Simulation summary

Formula  System  Functional  Remark  Result
additional F atom in a-TiN  avg. over cells, w/o ZPE  RPBE on rescaled r²SCAN geometries  not checked against measurements; the glass itself settled at a site, which makes this unsure; a most stable site has a host atom moved to another place, and a lower one may have been missed; a cell of the glass isn't fully settled; a learned potential made the glass  ΔE_sol per atom from F₂(g) at the lowest-energy site -4.31 eV
additional Br atom in a-Ta₂N  in one cell, at the most stable site, with nearby atoms Ta 2.61, Ta 2.63, Ta 2.71, Ta 2.75, Ta 2.76, N 2.89 Å away, without zero-point energy  PBEsol on rescaled r²SCAN geometries  not checked against measurements; a cell of the glass isn't fully settled; a most stable site has a host atom moved to another place, and a lower one may have been missed; a learned potential made the glass  ΔE_sol per atom from Br₂(g) at the lowest-energy site -0.10 eV
additional Ar atom in a-TiN  in one cell, at the most stable site, with nearby atoms Ti 2.44, Ti 2.61, Ti 2.64, N 2.69 Å away, without zero-point energy  PBEsol on rescaled r²SCAN geometries  not checked against measurements; the glass itself settled at a site, which makes this unsure; a most stable site has a host atom moved to another place, and a lower one may have been missed; a learned potential made the glass  ΔE_sol,min per atom (Ar gas reference) 1.99 eV